Computed values

* Be2SnGeP4 [I-4]: HSE06 volume 18.5 Å^3/atom
* Ga2Te2Se [Cc]: r2SCAN volume 30.1 Å^3/atom